DFT results

compound, space group, functional, formation energy from the elements [eV/atom]
Li12TeMoN8, P-4m2, PET-OMat-S (machine-learned potential), -0.60
orthorhombic ZrHf3N4, No. 65, GGA-PBEsol, -1.98